DFT results

ordered In0.75Ga0.25P0.5Sb0.5 (Cm, #8); PET-MAD-S 1.6+D3(BJ) (machine-learned potential); G_Hill: 27.80 GPa; isotropic Young's modulus in the Voigt–Reuss–Hill (VRH) scheme: 71.43 GPa; Hill-averaged Poisson ratio: 0.285; H_V (empirical estimate): 4.198 GPa; longitudinal sound velocity v_l (polycrystalline): 4.165 km/s; polycrystalline transverse sound velocity: 2.286 km/s